- Nb2MoO8 (010) (space group #1): r2SCAN meta-GGA surface energy 0.6 J/m^2
- Ni8GaAl (space group #38): r2SCAN meta-GGA bulk modulus 204 GPa
- Ca23HfSn4O32 (100) (space group #38): r2SCAN meta-GGA surface energy 0.7 J/m^2
- Pd2AuAs6 (010) (space group #29): RPBE hydrogen adsorption energy calculated with the RPBE functional 0.10 eV
- NaZn6Mo16TcO56 (space group #1): r2SCAN meta-GGA bulk modulus 13 GPa
- Tl3AgI4 (space group Pmmn): r2SCAN+rVV10 formation energy -0.6 eV/atom
- Al2SnSe4 (space group #66): GGA-PBEsol mass per unit volume 4.67 g/cm^3, energy relative to the most stable decomposition products 20 meV per atom
- BiIrSe (space group #198): r2SCAN meta-GGA formation energy -0.3 eV/atom
- RaHf8C2N8 (space group Pm), no spin: r2SCAN meta-GGA atomic volume 14 Å³/atom
- Sr3Cu2Mo4O16 (space group #81): r2SCAN+U net spin moment 0.0 Bohr magnetons per atom
- WRe2N (space group P3m1): r2SCAN meta-GGA net spin moment 0.0 Bohr magnetons per atom
- TiMo2In2C2 (space group P63/mmc): r2SCAN meta-GGA formation energy -0.4 eV/atom
- TlIn(BO3)2 (space group #148): r2SCAN+rVV10 bulk modulus 162 GPa
- Ba3Ca3CuSb2 (space group P-62m): r2SCAN meta-GGA G 18 GPa, Young's modulus 45 GPa
- Mn3Fe2Ge3 (space group #193), interstitial H atom (H_i): r2SCAN meta-GGA binding energy (BE) of one additional H atom -0.24 eV, volume occupied by a single inserted H atom -1.2 Å3, M_tot(host cell + one H atom) − M_tot(host cell) -0.92 μB, drop in the cell's total magnetization with one H atom added 0.92 μB
- Hf9C6As4 (space group P-3m1): GGA-PBEsol G 106 GPa, Young's modulus 268 GPa
- BaLaSiO3N (space group #19): r2SCAN meta-GGA formation energy -2.9 eV/atom
- Cd2SeS (space group I41/amd): r2SCAN+rVV10 formation energy -0.7 eV/atom
- BaSO4 (space group Pnma): r2SCAN meta-GGA mass per unit volume 4.45 g/cm^3, energy relative to the most stable decomposition products -156 meV per atom, cohesive energy (E_coh) 5.15 eV/atom [measured: density 4.48 g/cm³ (baryte, 293 K), cohesive energy 2929 kJ/mol, or 5.06 eV per atom (298 K, enthalpy of atomisation at 298.15 K)]
- PtSbPo (space group #198): r2SCAN meta-GGA mass per unit volume 11.52 g/cm^3, energy relative to the most stable decomposition products 66 meV per atom, cohesive energy (E_coh) 3.81 eV/atom, density of states at the Fermi level 0.44 per eV per atom
- TcP (space group #62): r2SCAN meta-GGA net spin moment 0.0 Bohr magnetons per atom
- Au3Sn (space group P63/mmc): r2SCAN+rVV10 mass per unit volume 15.54 g/cm^3, energy relative to the most stable decomposition products 56 meV per atom, cohesive energy (E_coh) 3.74 eV/atom, density of states at the Fermi level 0.28 per eV per atom
- ScPt8 (space group #139): r2SCAN meta-GGA net spin moment 0.0 Bohr magnetons per atom
- Ti8O15 (space group #12): r2SCAN meta-GGA G 54 GPa, Young's modulus 136 GPa